{"compound": "4H-SiC", "space_group": "P6_3mc", "system": "pair made of boron replacing carbon and a carbon-site vacancy, 4H polytype, charge 0, spin 1/2, on the quasi-cubic site of C and the quasi-cubic site of C, about C1 symmetry, nucleus: Si with 3 C at 1.85 to 1.91 Å, with the most spin", "method": "DD-PBE0 on HSE06 geometries", "remark": "the isotropic part lacks core polarization", "isotropic ²⁹Si hyperfine coupling a [MHz]": -174, "axial ²⁹Si hyperfine coupling b (A∥ = a + 2b) [MHz]": -23.6}
{"compound": "interstitial O2 in amorphous InGaZnO_x (In:Ga:Zn = 3:2:1)", "system": "void-adjacent site where it sits as triplet O2 in charge state 0, one O not bonded to any metal, the other bonded to In at 2.58 Å", "method": "HSE06 (relaxed in HSE06)", "remark": "a learned potential made the glass; not checked against measurements, and a related check on crystals missed; one site in one model", "transition level below conduction band (0/-2) [eV]": 0.51, "transition level below conduction band (0/-1) [eV]": 0.71, "transition level below conduction band (-1/-2) [eV]": 0.32}
{"compound": "homogeneous gas-phase protolytic reaction between Ir(CH2CHCH2)(CO)3 and HCOOH producing Ir(HCOO)(CO)3 and CH3CHCH2", "method": "ωB97X-D3(BJ)", "reaction entropy at 298 K and 1 bar [J/(mol K)]": 18.1, "zero-point contribution to the reaction enthalpy [kJ/mol]": -3.0}
{"compound": "aqueous conversion of [Cd(NO3)(H2O)5]⁺ (distorted pentagonal bipyramidal, singlet, ligand bound by 2 O) to [Cd(NO3)(H2O)4]⁺ (octahedral, singlet, ligand bound by 2 O)", "system": "balanced by liquid water; ligand, in any protonation state: nitrate", "method": "ωB97M-V/SMD//B3LYP-D4 with no outer waters", "remark": "not checked against measurements", "standard Gibbs energy change at 25 °C [kJ/mol]": 8.6}
{"compound": "(Ca, H) co-doped rutile TiO2 (1 Ti-site Ca and 2 interstitial H in 8 f.u.)", "system": "lowest-energy arrangement identified, zero stress, space group Cm (No. 8), axes of the ideal rutile cell with a ≤ b", "method": "DFT-LDA", "remark": "not checked against measurements", "lattice constant a [Å]": 4.492, "lattice constant b [Å]": 4.806, "lattice constant c [Å]": 2.992, "volume per formula unit [Å³]": 32.25, "largest deviation of a cell angle from 90° [degrees]": 3.2}
{"compound": "Cl-covered Si(001)-2×1", "system": "reaction PH3(g) + Cl* → PH2* + HCl(g) (exchange with a surface group; the two bonds swap partners) at a surface Si atom, 2.36 nm² surface cell", "method": "ωB97M-V//r2SCAN+rVV10 with a CCSD(T) cluster correction", "remark": "not checked against measurements", "activation barrier (from the adsorbed state) [eV]": 1.13, "transition-state energy (relative to the separated reactants) [eV]": 0.98, "reverse barrier (from an intermediate) [eV]": 0.11}
{"compound": "the aqueous cleavage of the Si-F bond of Si(OSiH3)(OH)2-F (a cluster model of fluorinated SiO2) by water", "system": "3 further explicit waters, in pure water, associative path", "method": "B3LYP-D4/C-PCM", "remark": "this method missed its lab check", "Gibbs energy rise at 25 °C (between the two points that set ωB97M-V's barrier) [kJ/mol]": 68.4}
{"compound": "decomposition CoCl* ⟶ Co* + Cl* over Al/Co-terminated CoAl(110)", "method": "harmonic transition-state theory on rev-vdW-DF2", "remark": "this method missed its lab check on barriers; the program warned about an electronic state", "log10 of the forward rate constant in s⁻¹ (200 °C)": 7.5, "log10 of the forward rate constant in s⁻¹ (300 °C)": 8.4, "log10 of the forward rate constant in s⁻¹ (400 °C)": 8.9, "log10 of the backward rate constant in s⁻¹ (300 °C, per site at unit coverages)": 8.6}
{"compound": "low-cristobalite SiO2(101) with 4.9 single silanol groups per square nanometre", "system": "reaction O-SiMe2(NMe2)* + O → O-SiMe2(NMeCH2)* + OH (hydrogen abstraction by a radical; following O-H* + SiMe2(NMe2)2 → O-SiMe2(NMe2)* + HNMe2; the grafted Si is bonded to one O of the surface), 1.63 nm² surface cell", "method": "rev-vdW-DF2//r2SCAN+rVV10", "remark": "not checked against measurements", "reaction energy (from the separated reactants to the separated products) [eV]": -0.57}
{"compound": "β-Si3N4", "space_group": "P6_3/m", "system": "pair made of magnesium replacing silicon and a nitrogen-site vacancy, 3-fold Si-coordinated N site, mean distance 1.73 Å, total magnetic moment 0 μB for q = -1 and 1 μB for q = -2", "method": "DD-r2SCAN", "remark": "such values missed their lab check", "emission width at 0 K (electron capture at charge -1) [eV]": 0.57, "emission width at 0 K (hole capture at charge -2) [eV]": 0.55}
{"compound": "La in place of Hf paired with a vacancy of O at the 180° domain wall on (110) in polar orthorhombic (Pca21) HfO2", "system": "with the tetragonal pattern reversed and the polar layers in register, charge +1, defect at (0, 0, 0) and (0.25, -0.25, 0.25) of the non-polar parent's cell, 3-fold O site, one defect per 73 Å² of wall", "method": "PBEsol on r2SCAN+rVV10 geometries", "remark": "not checked against measurements; the wall slides freely from some places; uncorrected for its images' field, which can attract the wall", "binding energy to the wall (positive if they attract) [eV]": 1.043}
{"compound": "hcp Ru(0001) / Al3-terminated C15 Al2La(111) junction", "system": "layers listed bottom to top, 13:3 commensurate supercell, up to 1.1% strain, close-packed directions misaligned by 16° between successive crystals", "method": "r²SCAN", "remark": "this method missed its lab check; an idealized interface", "work of adhesion (between the lower Ru and the upper Al2La) [J/m²]": 3.70}
{"compound": "Ta(NtBu)(NEt2)3 adsorbed on amorphous InGaZnO4 with 6.9 OH per nm²", "system": "coverage 0.43 per nm², intact", "method": "r2SCAN+rVV10", "remark": "not checked against measurements; one small patch, and a learned potential made the glass; the surface is metastable, as it has a lower form; a bond of the surface opens", "adsorption energy (negative if bound) [eV]": -1.70}
{"compound": "Co", "space_group": "Fm-3m", "system": "self-supporting film (orientation (100), thickness 0.52 nm), d = 3 ML, current parallel to [001], T = 300 K", "method": "GGA-PBEsol", "remark": "not checked against measurements", "ballistic conductance per width [G₀/nm]": 12.4, "ballistic conductance per cross-sectional area [×10¹⁵ S/m²]": 1.85, "ratio to the bulk's ballistic conductance per area": 1.06, "ratio to the bulk's conductivity (at the same constant relaxation time)": 1.15, "share of the ballistic conductance in the majority spin channel [%]": 31}
{"compound": "polar orthorhombic (Pca21) Hf0.5Zr0.5O2 with Sr on 3.12% of the cation sites and compensating vacancies on 1.56% of the O sites", "system": "(001) film, biaxial strain ε = -2%, one quasi-random cation arrangement in a Zr16Hf15SrO63 cell", "method": "r2SCAN+rVV10", "mean Born effective charge of Sr [e]": 2.67, "mean Born effective charge of Hf [e]": 5.23, "mean Born effective charge of Zr [e]": 5.30, "mean Born effective charge of O [e]": -2.63}
{"compound": "gaseous As(OMe)", "system": "name: methoxoarsenic", "method": "ωB97X-D3(BJ)", "Hirshfeld charge on the As atom [e]": 0.14, "Hirshfeld charge on the methoxo ligand [e]": -0.14, "Hirshfeld spin population on the As atom": 1.77, "Hirshfeld spin population on the methoxo ligand": 0.23}
{"compound": "surface step CH2C(C)C(C)CH2O* + O* → CH2C(C)C(C)CHO* + OH* on the (0001) face of ruthenium", "method": "rev-vdW-DF2", "C-H distance in the transition state (breaking bond) [Å]": 1.35, "H-O distance in the transition state (forming bond) [Å]": 1.28, "magnitude of the transition state's imaginary frequency (rigid slab) [cm-1]": 1477, "net Bader charge on the adsorbate in the transition state [e]": -2.08, "zero-point correction to the forward barrier [eV]": -0.17}
{"compound": "SrZn2Ge2", "space_group": "I4/mmm", "system": "DFT-r2SCAN optimised crystal structure", "method": "HSE", "mean Fermi velocity [×10⁵ m/s]": 8.52}
{"compound": "threefold-coordinated Si atom bonded to two Si and one O, close to the SiO2/Si(001) interface", "system": "1.2 Å into the Si from interface 1, total charge 0, reaction: Si• + H2S → Si-SH + H", "method": "HISS", "remark": "one path at one site in one model; the bonds that change differ from those named; the released atom ends up bonded, not free; not checked against measurements", "energy of the transition state relative to the neutral dangling bond alone and H2S in the gas [eV]": 0.65, "energy of the final state relative to the neutral dangling bond alone and H2S in the gas [eV]": -0.65}
{"compound": "clean copper (110) surface", "system": "butanethiol adsorbed, 1.08 nm² supercell", "method": "r2SCAN+rVV10", "change in the cell's dipole moment on adsorption (positive if its positive end points outward) [e Å]": 0.60, "change in work function on adsorption [eV]": -1.04, "zero-point correction to the adsorption energy [eV]": 0.00, "harmonic entropy of adsorption (250 °C, 1 bar) [J/(mol K)]": -177}
{"compound": "gas-phase electron-impact dissociative ionization e + PtOCl2 → PtOCl⁺ + Cl + 2e", "method": "PBE0-D3(BJ)//ωB97X-D3(BJ)", "remark": "not checked against measurements; a ground state's spin is unsure", "thermochemical threshold energy at 0 K [eV]": 12.66}
{"compound": "aqueous B(OH)2-NHSiH3 + OH⁻ reaction (B–N cleavage, SiBN cluster model)", "system": "3 added explicit waters, c(etchant) = 1 mol/L, along the associative path", "method": "ωB97M-V/SMD//B3LYP-D4", "remark": "this method missed its lab check; the change with temperature is unreliable", "Gibbs energy barrier at 80 °C (largest rise from the reactants or any minimum reached first) [kJ/mol]": 68.6, "log10 of the Eyring rate per bond in s⁻¹ (80 °C, 1 mol/L of etchant)": 2.7}
{"compound": "pair of neutral Cl and Nb atoms in vacuum", "system": "most stable electronic state found", "method": "scalar-relativistic r2SCAN", "energy of the next electron configuration found above the lowest (1.4 Å apart) [eV]": 0.43, "energy of the next electron configuration found above the lowest (1.5 Å apart) [eV]": 0.30, "energy of the next electron configuration found above the lowest (1.6 Å apart) [eV]": 0.09, "energy of the next electron configuration found above the lowest (1.8 Å apart) [eV]": 0.41, "energy of the next electron configuration found above the lowest (2 Å apart) [eV]": 0.46}
{"compound": "amorphous In-Ga-Zn-O (In:Ga:Zn = 2:3:1)", "system": "O atom (neighbours Ga at 1.85 Å (which has 4 O), Ga at 1.86 Å (4 O), In at 2.13 Å (5 O); 3.92 Å from the defect) at an O vacancy (charge 0; the missing O was bonded to 1 In and 3 Ga; nearest metals In at 1.8 Å, Ga at 2.0 Å, Ga at 2.3 Å, Ga at 2.3 Å and Zn at 3.5 Å)", "method": "r²SCAN", "remark": "not checked against measurements; a learned potential made the glass; with the core hole its sign may differ", "initial-state O 1s binding-energy shift (relative to its element's mean in the defect-free film) [eV]": 0.23, "initial-state O 1s binding-energy shift (relative to the same atom without the defect) [eV]": 0.70}